Computed values

Formula  Symmetry  Functional  Result
NbW5  No. 65  r2SCAN  plasma energy 6.9 eV; root mean square Fermi speed 0.89 ×10⁶ m/s; coupling weighted logarithmic mean phonon energy 20 meV; coupling weighted root mean square phonon energy 22 meV; lambda times mean square phonon energy 95 meV²; phonon energy below which half of lambda lies 20 meV
SrNiGe2  No. 63  r2SCAN  plasma energy 4.5 eV; root mean square Fermi speed 0.54 ×10⁶ m/s; coupling weighted logarithmic mean phonon energy 14 meV; coupling weighted root mean square phonon energy 17 meV; lambda times mean square phonon energy 130 meV²; phonon energy below which half of lambda lies 14 meV
SrCaNi2In4  No. 38  r2SCAN  plasma energy (a) 4.9 eV; plasma energy (b) 4.2 eV; plasma energy (c) 3.3 eV
Zr5Ge3  No. 193  r2SCAN  plasma energy 2.8 eV; root mean square Fermi speed 0.39 ×10⁶ m/s; coupling weighted logarithmic mean phonon energy 18 meV; coupling weighted root mean square phonon energy 20 meV; lambda times mean square phonon energy 110 meV²; phonon energy below which half of lambda lies 17 meV
TaFeP  Pnma  r2SCAN  plasma energy (a) 1.6 eV; plasma energy (b) 2.1 eV; plasma energy (c) 1.9 eV
NbPSe  Immm  r2SCAN  plasma energy 3.0 eV; root mean square Fermi speed 0.42 ×10⁶ m/s; coupling weighted logarithmic mean phonon energy 24 meV; coupling weighted root mean square phonon energy 28 meV; lambda times mean square phonon energy 330 meV²; phonon energy below which half of lambda lies 24 meV
Hf6GaBi2  No. 189  r2SCAN  plasma energy (a) 1.3 eV; plasma energy (c) 2.6 eV
Sc4As3S  No. 65  r2SCAN  plasma energy 3.9 eV; root mean square Fermi speed 0.70 ×10⁶ m/s; coupling weighted logarithmic mean phonon energy 25 meV; coupling weighted root mean square phonon energy 27 meV; lambda times mean square phonon energy 130 meV²; phonon energy below which half of lambda lies 28 meV
Y3Ru  No. 62  r2SCAN  plasma energy 1.8 eV; root mean square Fermi speed 0.24 ×10⁶ m/s; states of both spins at Fermi level 0.61 per eV per atom; electron phonon coupling lambda 0.37; transport electron phonon coupling 0.38; phonon energy below which half of the transport coupling lies 11 meV
BaPt2Ga4  No. 71  PBEsol + SOC  plasma energy (a) 6.0 eV; plasma energy (b) 4.2 eV; plasma energy (c) 3.8 eV
YB12  No. 225  r2SCAN  plasma energy 5.4 eV; root mean square Fermi speed 1.09 ×10⁶ m/s; states of both spins at Fermi level 0.07 per eV per atom; electron phonon coupling lambda 0.28; transport electron phonon coupling 0.31; phonon energy below which half of the transport coupling lies 42 meV
Pd8In2S  No. 123  r2SCAN  plasma energy 3.0 eV; root mean square Fermi speed 0.43 ×10⁶ m/s; coupling weighted logarithmic mean phonon energy 14 meV; coupling weighted root mean square phonon energy 18 meV; lambda times mean square phonon energy 77 meV²; phonon energy below which half of lambda lies 13 meV
Ca2VIr3  No. 194  r2SCAN  plasma energy 3.8 eV; root mean square Fermi speed 0.39 ×10⁶ m/s; coupling weighted logarithmic mean phonon energy 15 meV; coupling weighted root mean square phonon energy 17 meV; lambda times mean square phonon energy 140 meV²; phonon energy below which half of lambda lies 14 meV
Pt2Te3  No. 166  PBEsol + SOC  plasma energy 3.5 eV; root mean square Fermi speed 0.64 ×10⁶ m/s; coupling weighted logarithmic mean phonon energy 11 meV; coupling weighted root mean square phonon energy 14 meV; lambda times mean square phonon energy 45 meV²; phonon energy below which half of lambda lies 12 meV
Y2NiIn8  P4/mmm  r2SCAN  plasma energy (a) 5.5 eV; plasma energy (c) 3.6 eV
NbH  Cccm  r2SCAN  plasma energy 5.7 eV; root mean square Fermi speed 0.73 ×10⁶ m/s; states of both spins at Fermi level 0.25 per eV per atom; electron phonon coupling lambda 0.30; transport electron phonon coupling 0.29; phonon energy below which half of the transport coupling lies 21 meV
CaGa2Al2  No. 139  r2SCAN  plasma energy 4.7 eV; root mean square Fermi speed 0.73 ×10⁶ m/s; coupling weighted logarithmic mean phonon energy 15 meV; coupling weighted root mean square phonon energy 21 meV; lambda times mean square phonon energy 220 meV²; phonon energy below which half of lambda lies 15 meV
Fe5Si  No. 164  PBEsol  plasma energy (carriers by spin, majority) 2.4 eV; states at Fermi level (carriers by spin, majority) 0.26 per eV per atom; electron phonon coupling lambda (carriers by spin, majority) 0.15; transport electron phonon coupling (carriers by spin, majority) 0.16; plasma energy (carriers by spin, minority) 2.2 eV; states at Fermi level (carriers by spin, minority) 0.47 per eV per atom
NbFeP  Pnma  r2SCAN  plasma energy (a) 1.6 eV; plasma energy (b) 2.0 eV; plasma energy (c) 1.8 eV
Fe3Co4Al  No. 123  PBEsol  plasma energy (carriers by spin, majority) 5.0 eV; states at Fermi level (carriers by spin, majority) 0.18 per eV per atom; electron phonon coupling lambda (carriers by spin, majority) 0.11; transport electron phonon coupling (carriers by spin, majority) 0.11; plasma energy (carriers by spin, minority) 2.1 eV; states at Fermi level (carriers by spin, minority) 0.31 per eV per atom
Sc3P2  No. 62  r2SCAN  plasma energy 2.0 eV; root mean square Fermi speed 0.24 ×10⁶ m/s; states of both spins at Fermi level 0.50 per eV per atom; electron phonon coupling lambda 0.22; transport electron phonon coupling 0.23; phonon energy below which half of the transport coupling lies 24 meV
BaAu2  No. 191  r2SCAN  plasma energy (a) 4.6 eV; plasma energy (c) 3.2 eV
ErGa6  No. 125  r2SCAN  plasma energy 4.8 eV; root mean square Fermi speed 1.01 ×10⁶ m/s; states of both spins at Fermi level 0.16 per eV per atom; electron phonon coupling lambda 0.58; transport electron phonon coupling 0.55; phonon energy below which half of the transport coupling lies 8.2 meV
Hf5MnZn4  P4/mmm  PBEsol + SOC  plasma energy 2.2 eV; root mean square Fermi speed 0.32 ×10⁶ m/s; coupling weighted logarithmic mean phonon energy 14 meV; coupling weighted root mean square phonon energy 18 meV; lambda times mean square phonon energy 55 meV²; phonon energy below which half of lambda lies 15 meV